Calculations on orthorhombic titanium tungsten nitride TiWN2 in #44 with r²SCAN yield a formation enthalpy of -1.22 eV atom⁻¹.